Simulation summary

Tl$_2$YAuS$_3$ in C2/c by r2SCAN+rVV10 -> theoretical E$_g$ 0.37 eV